## H-terminated Si(001)-(2×1) under +1.5% biaxial strain, reaction H* + H* → H2(g) (recombinative desorption) at neighbouring atoms of two dimers in one row (Si-H and Si-H), 2.44 nm² simulation cell
r2SCAN+rVV10 results
remark: this method missed its lab check on barriers
forward reaction barrier, Ea,fwd: 2.34 eV
reverse activation energy from the adsorbed products: 0.10 eV
max(Ej − Ei) over all states i and later states j of the reaction path, including the desorbed state: 2.34 eV

## Cr(acac)3 on a hydroxylated α-Al2O3(0001) slab with 15.3 nm⁻² bridging OH, undissociated, 0.73 molecules/nm²
rev-vdW-DF2//r2SCAN+rVV10 results
remark: not checked against measurements
ΔE_ads (negative means binding): -0.82 eV

## amorphous In-Ga-Zn oxide (In:Ga:Zn = 2:1:1), O atom (bonded to 2 In and 1 Zn; 3.16 Å from the defect) at an O vacancy (charge 0; the missing O was bonded to 4 In; nearest metals In at 1.7 Å, In at 1.9 Å, In at 2.4 Å, In at 2.7 Å and In at 3.6 Å)
LAK on r2SCAN geometries results
remark: such values missed their lab check; a learned potential made the glass
¹⁷O quadrupolar coupling constant C_Q: 4.70 MHz

## 2H-phase WSe2 (P63/mmc) with 3.12% Ta-for-W substitution (dopant concentration 5.0×10²⁰ cm⁻³), bulk layered compound, periodic impurities in the neutral charge state, lattice vectors from r2SCAN+rVV10 before doping, SOC off
r2SCAN on r2SCAN+rVV10 geometries results
remark: not checked against measurements
root-mean-square matrix element for hole scattering by dopants, multiplied by the cell volume, at wavevector transfer 0.95 Å⁻¹ and 0.27 eV from the band edge: 44 eV Å³

## otherwise bare GaN(10-10) slab with adsorbed methanol, undissociated, 1.01 molecules/nm²
HSE06-D3//r2SCAN+rVV10 results
remark: not checked against measurements; at best metastable, as a reacted form is lower in r2SCAN+rVV10
ΔE_ads (negative means binding): -1.18 eV

## cubic dysprosia, B incorporated on the Dy sublattice, on the 8a site with 6 O neighbours at a mean 2.28 Å
r2SCAN with HSE06 band edges + a polaron self-interaction correction results
remark: the host's gap may be too narrow; the carriers probably lie mostly on the host's atoms; 4f levels left out
donor level (+/0) above Ev: 1.31 eV
donor level (+/0) below Ec: 4.14 eV

## yttrium-doped wurtzite GaN (16.7% of cation sites), (0001) growth plane, -3% biaxial strain, disorder represented by a single quasi-random Ga40Y8N48 supercell
LDA results
remark: not checked against measurements
a-axis lattice constant: 3.159 Å
lattice parameter c: 5.332 Å

## ferroelectric orthorhombic HfO2, lutetium-on-hafnium substitution (Lu_{Hf}), net magnetization 1 μB (q = 0), 0 μB (q = -1)
r²SCAN results
remark: the same atoms are lower as another defect
generalized coordinate change ΔQ, charge states 0/-1: 2.31 amu^½ Å
maximum displacement of any atom between the q = 0 and q = -1 geometries: 0.11 Å

## otherwise hydrogen-covered (000-1) face of 4H-SiC with bilayer steps, reaction BH3(g) → BH2* + H* (dissociative adsorption; BH2 goes to the C atom and H to the Si atom) at an atom of a step's edge and a top atom bonded to it (bare Si and bare C), 2.62 nm² simulation cell
transition-state theory on rev-vdW-DF2//r2SCAN+rVV10 results
remark: r2SCAN+rVV10 missed its lab check on barriers
log10 k_ads→TS (k in s⁻¹) at 1100 °C: 12.2
log10 k_ads→TS (k in s⁻¹) at 1350 °C: 12.3
log10 k_ads→TS (k in s⁻¹) at 1600 °C: 12.3

## isolated neutral Se–Tl diatomic system, lowest state found, head-on (180° c.m. scattering), c.m. energies
scalar-relativistic MP2 results
remark: not checked against measurements; lacks spin-orbit coupling, which matters here
closest-approach distance at 1 eV: 1.922 Å
closest-approach distance at 3 eV: 1.839 Å
closest-approach distance at 10 eV: 1.669 Å
closest-approach distance at 30 eV: 1.453 Å
closest-approach distance at 100 eV: 1.185 Å

## the reaction Al(CH3CH(CH2)CH3)2Cl* → Al(CH3CH(CH2)CH3)2* + Cl* on Al/Ir-terminated IrAl(110)
rev-vdW-DF2 results
remark: this method missed its lab check; the saddle has no imaginary mode on a rigid slab; the saddle is mainly another motion than the bond's breaking
Ea,app (from the gas-phase reactant): -2.07 eV

## amorphous phase of In-Ga-Zn-O with 5:1:6 cation stoichiometry, Zn atom (bonded to 4 O at 1.94 to 2.02 Å) (the higher in coupling of 2 such), sample 2, generated by quenching, no defect introduced
HSE06 on r2SCAN geometries results
remark: such values missed their lab check; a learned potential made the glass
C_Q(⁶⁷Zn): 31.4 MHz

## the gas-phase ligand exchange Pt(CH2CHCH2)2 + Al(CH3)3 → Pt(CH2CHCH2)(CH3) + Al(CH2CHCH2)(CH3)2
ωB97X-D3(BJ) results
Pt-C distance (new bond, first product): 2.04 Å
MBO(Pt–C) for the new bond in the first product: 0.95
q_Hirshfeld(Pt) in product 1: 0.24 e
length of the new aluminum–carbon bond in the second reaction product: 2.00 Å
Mayer bond order of the second product's new aluminum–carbon bond: 1.48
Hirshfeld (stockholder) charge on the second product's Al atom: 0.49 e

## Sb-doped tetragonal (P42/nmc) ZrO2 with Sb on 6.25% of cation sites and compensating vacancies on 1.56% of O sites, stress-free, Zr30Sb2O63 SQS supercell, one configuration
HSE06 results
remark: not checked against measurements; the tetragonal cell is distorted, and is tetragonal only on average
mean high-frequency relative permittivity: 4.79

## cubic Al3Sc in Pm-3m, tantalum-on-aluminum substitution (Ta_{Al})
LAK + defect scattering theory results
remark: not checked against measurements
Δρ0/c in the dilute limit: 25.1 μΩ cm per at.%

## monoclinic HfO2(001) between Ti3AlC(001) electrodes, Ti atom (bonded to 1 O at 1.94 Å, 1 C at 2.09 Å and 4 Al at 2.75 to 3.05 Å; in the electrode's outer plane) in a stack
LAK ΔSCF on r2SCAN geometries results
remark: atoms' shifts narrowly missed their lab check; one small model of the interface; the stack's own moments are left out
Ti 2p3/2 XPS peak position in binding energy (EF = 0, calibrated to one measured peak): 454.50 eV
ΔEB(Ti 2p) relative to the mean line inside the electrode: 0.39 eV